First-principles data

HSE06-D3//r²SCAN+rVV10 run on adsorbed H2Se on hydroxylated anatase-TiO2(001), 4.7 terminal OH/nm², coverage 0.78 × 10¹⁴ cm⁻², molecular state (remark: not checked against measurements; the real surface's reconstruction is left out) finished: adsorption energy, negative when adsorption is favourable = -0.48 eV
r²SCAN+rVV10//rev-vdW-DF2 run on HiPr-amd adsorbed on Co/Si-terminated CoSi2(110), HiPr-amd: N,N'-diisopropylacetamidine (remark: the same calculation in rev-vdW-DF2 missed its lab check) finished: surface binding energy of the adsorbate, Eb (negative if bound) = -2.03 eV, ΔE_form with CH4, NH3 and H2 gases as the energy reference = 5.57 eV
RPBE-D3//r²SCAN+rVV10 run on EtNH2 adsorbed on Si(100)-(2×1), with one H on each dimer atom, coverage 0.85 × 10¹⁴ cm⁻², molecular state (remark: not checked against measurements) finished: adsorption energy, negative when adsorption is favourable = -0.28 eV
r²SCAN+rVV10 run on AlMe2Cl adsorbed on β-Si3N4(0001) with 6.0 NH2 and 6.0 NH per nm², coverage 0.67 × 10¹⁴ cm⁻², molecular state (remark: not checked against measurements; counts from the monomer, though the vapour can be largely dimers) finished: adsorption energy, negative when adsorption is favourable = -1.78 eV
RPA@PBEsol//r²SCAN+rVV10 run on NH3-adsorbed hydroxylated m-HfO2 (001) surface, 7.6 bridging OH groups/nm², coverage 0.95 × 10¹⁴ cm⁻², molecular state (remark: not checked against measurements) finished: adsorption energy, negative when adsorption is favourable = -1.06 eV
vdW-DF2 run on adsorbed PCl3 on bare Co(0001), coverage 1.19 × 10¹⁴ cm⁻², molecular state (remark: the same calculation in r2SCAN+rVV10 missed its lab check; at best metastable, as a reacted form is lower in r2SCAN+rVV10) finished: adsorption energy, negative when adsorption is favourable = -0.95 eV
r²SCAN+rVV10//rev-vdW-DF2 run on SiH2Br2 adsorbed on Si-terminated t-MoSi2(112) (remark: the same calculation in rev-vdW-DF2 missed its lab check) finished: surface binding energy of the adsorbate, Eb (negative if bound) = -0.49 eV, ΔE_form with HBr, SiH4 and H2 gases as the energy reference = -2.08 eV
rev-vdW-DF2//r²SCAN+rVV10 run on NF3 on clean β-Ga2O3(010), coverage 0.73 × 10¹⁴ cm⁻², molecular state (remark: not checked against measurements; the surface is metastable, as it has a lower form; at best metastable, as a reacted form is lower in r2SCAN+rVV10) finished: adsorption energy, negative when adsorption is favourable = -0.31 eV
RPBE-D3//r²SCAN+rVV10 run on InCp adsorbed on hydroxylated bixbyite In2O3(111), with 3.4 bridging OH per nm², coverage 0.56 × 10¹⁴ cm⁻², molecular state (remark: not checked against measurements) finished: adsorption energy, negative when adsorption is favourable = -0.76 eV
rev-vdW-DF2 run on SiH4 adsorbed on Ni/Si-terminated NiSi(111) (remark: this method missed its lab check) finished: surface binding energy of the adsorbate, Eb (negative if bound) = -0.27 eV
ωB97M-V//r²SCAN+rVV10 run on HNMe2 adsorbed on 4H-SiC(0001), with one OH on each top Si atom, coverage 1.02 × 10¹⁴ cm⁻², molecular state (remark: not checked against measurements; an idealized termination) finished: adsorption energy, negative when adsorption is favourable = -0.57 eV
HSE06-D3//r²SCAN+rVV10 run on hexafluoroacetylacetone (enol) adsorbed on bare rutile SnO2(110), coverage 0.78 × 10¹⁴ cm⁻², molecular state (remark: not checked against measurements; depends on the slab's thickness; at best metastable, as a reacted form is lower in r2SCAN+rVV10) finished: adsorption energy, negative when adsorption is favourable = -2.34 eV
HSE06-D3//r²SCAN+rVV10 run on iPrOH adsorbed on amorphous Al2O3 with 7.2 F per nm², coverage 0.90 × 10¹⁴ cm⁻², molecular state (remark: not checked against measurements; one small patch, and a learned potential made the glass; the surface is metastable, as it has a lower form) finished: adsorption energy, negative when adsorption is favourable = -1.70 eV
vdW-DF2 run on B(OiPr)3 adsorbed on bare Cu(111), coverage 0.67 per nm², intact (remark: the same calculation in r2SCAN+rVV10 missed its lab check) finished: adsorption energy, negative when adsorption is favourable = -0.68 eV
RPBE//rev-vdW-DF2 run on Al(CH3CH(CH2)CH3)2(CH3) adsorbed on Al-terminated γ-TiAl(110) (remark: the same calculation in rev-vdW-DF2 missed its lab check) finished: surface binding energy of the adsorbate, Eb (negative if bound) = 0.26 eV, E_f [reference phases: Al(s), CH4(g), H2(g)] = 7.38 eV
r²SCAN+rVV10 run on HF adsorbed on Ge(100)-(2×1), with one H on each dimer atom, coverage 0.78 per nm², intact (remark: not checked against measurements) finished: adsorption energy, negative when adsorption is favourable = -0.24 eV
rev-vdW-DF2 run on SiClI3 adsorbed on the silicon-terminated (021) face of the C49 polymorph of TiSi2 (a axis shortest, b axis longest) (remark: this method missed its lab check; some starts fell apart, so it may be short-lived) finished: surface binding energy of the adsorbate, Eb (negative if bound) = -0.60 eV, E_form using HCl, SiH4, HI and H2 gases as references = -3.36 eV
rev-vdW-DF2 run on CHCCCH(ads) on Ru(10-15) (remark: this method missed its lab check) finished: surface binding energy of the adsorbate, Eb (negative if bound) = -4.96 eV, ΔEf [CH4(g)/H2(g) reference] = 3.89 eV
r²SCAN+rVV10 run on AlMe3 adsorbed on dried amorphous SiO2, with strained, exposed Si and 1.4 free OH per nm², coverage 0.69 × 10¹⁴ cm⁻², molecular state (remark: this method missed its lab check; partly dissociated, with a bond stretched by over 18%; one small patch, and a learned potential made the glass; counts from the monomer, though the vapour can be largely dimers; the surface is metastable, as it has a lower form; at best metastable, as a reacted form is lower in r2SCAN+rVV10) finished: adsorption energy, negative when adsorption is favourable = -1.53 eV
ωB97M-V//r²SCAN+rVV10 run on RuCpEt(CO)2 adsorbed on hydroxylated monoclinic ZrO2(-111), with 4.5 bridging OH per nm², coverage 0.75 per nm², intact (remark: not checked against measurements) finished: adsorption energy, negative when adsorption is favourable = -1.00 eV
HSE06-D3//r²SCAN+rVV10 run on EtOH adsorbed on bare monoclinic WO3(001), coverage 0.92 × 10¹⁴ cm⁻², molecular state finished: adsorption energy, negative when adsorption is favourable = -1.21 eV
rev-vdW-DF2 run on CuCl adsorbed on the Al-terminated (001) face of θ-CuAl2 after chlorine preadsorption to 5.5 atoms per nm², periodic surface cell of 1.46 square nanometres (remark: this method missed its lab check on clean surfaces; the layer rearranges into a higher form than its reference, and a lower one may exist) finished: surface binding energy of the adsorbate, Eb (negative if bound) = -2.66 eV
rev-vdW-DF2 run on Al(CH3CH(CH2)CH3)Cl2 adsorbed on Al/Sc-terminated Al3Sc(111) (remark: this method missed its lab check) finished: surface binding energy of the adsorbate, Eb (negative if bound) = -1.92 eV, ΔE_form (ref. Al(s), CH4(g), HCl(g), H2(g)) = -1.53 eV
RPA@PBEsol//r²SCAN+rVV10 run on HCl on non-hydrogen-terminated diamond(100)(2×1) with symmetric dimer rows, coverage 0.99 × 10¹⁴ cm⁻², molecular state (remark: not checked against measurements; at best metastable, as a reacted form is lower in r2SCAN+rVV10) finished: adsorption energy, negative when adsorption is favourable = -0.04 eV
rev-vdW-DF2//r²SCAN+rVV10 run on N2O on the bare surface of amorphous InGaZnO4, coverage 0.86 × 10¹⁴ cm⁻², molecular state (remark: not checked against measurements; one small patch, and a learned potential made the glass) finished: adsorption energy, negative when adsorption is favourable = -0.48 eV
HSE06-D3//r²SCAN+rVV10 run on ZrCl4/GaAs(110), clean surface, coverage 0.74 × 10¹⁴ cm⁻², molecular state (remark: the same calculation in r2SCAN+rVV10 missed its lab check) finished: adsorption energy, negative when adsorption is favourable = -1.57 eV
r²SCAN+rVV10//rev-vdW-DF2 run on SiH3Br adsorbed on Si-terminated ZrSi2(021) (axes c < a < b) (remark: the same calculation in rev-vdW-DF2 missed its lab check) finished: surface binding energy of the adsorbate, Eb (negative if bound) = -0.53 eV, ΔE_form with SiH4, HBr and H2 gases as the energy reference = -1.30 eV
rev-vdW-DF2 run on adsorbed WF6 on bare Pt(111), coverage 0.94 × 10¹⁴ cm⁻², molecular state (remark: the same calculation in r2SCAN+rVV10 missed its lab check) finished: adsorption energy, negative when adsorption is favourable = -0.27 eV
rev-vdW-DF2 run on HfCl4 adsorbed on bare NiAl(110), coverage 1.08 per nm², intact (remark: the same calculation in r2SCAN+rVV10 missed its lab check) finished: adsorption energy, negative when adsorption is favourable = -1.40 eV
rev-vdW-DF2 run on N2 adsorbed on Rh(111) precovered with 7.0 Cl per nm², 1.01 nm² cell (remark: this method missed its lab check on clean surfaces) finished: surface binding energy of the adsorbate, Eb (negative if bound) = -0.10 eV
r²SCAN+rVV10 run on Hf(NMe2)4 adsorbed on GaN(0001), with OH on three in four of the top Ga atoms and H2O on the rest, coverage 0.95 × 10¹⁴ cm⁻², molecular state (remark: not checked against measurements; the slab has an unscreened polarization field; the surface is metastable, as it has a lower form; at best metastable, as a reacted form is lower in r2SCAN+rVV10) finished: adsorption energy, negative when adsorption is favourable = -0.82 eV